Computed values

Calculations on 3C-SiC (F-43m) with Tl on 1.56% of the C sites (7.6×10²⁰ cm⁻³) (periodic array of neutral dopants, at the undoped r2SCAN lattice, no spin-orbit coupling) with LAK on r²SCAN geometries (remark: not checked against measurements) yield a CBM weight on Tl of 2.2 % and an E_c(minority spin) − E_c(majority spin) of 0.004 eV.